formula & symmetry & system & functional & ΔE_sub [eV] \\
\hline
FeMnAs & F-43m, #216 & Zn(Mn), 1 in 8 & SevenNet-l3i5 (machine-learned potential) & 1.3 \\
clausthalite (lead selenide) & - & Ta(Pb), 1 in 16 & PET-OMat-S (machine-learned potential) & 2.0 \\
Ca4Sr4Ba & I4/mmm, #139 & La(Sr), 1 in 12 & DFT (r2SCAN) & 0.5 \\
Al6CuTi & P4/mmm, #123 & Mg(Ti), 1 in 4 & MACE-MPA-0 (machine-learned potential) & 1.9 \\